Simulation summary

## Ba4Sn11IrO16 [P1]
r²SCAN results
compression modulus: 41 GPa

## BaAuGa [P63/mmc], (10-12) surface
r²SCAN results
surface energy: 0.6 J m⁻²

## MgNi [Pm-3m]
r2SCAN, from the Fermi surface results
mean free-carrier plasma frequency ω_pl: 6.26 eV

## SmCu2Al [Pnma]
r²SCAN results
formation energy per atom: -0.3 eV per atom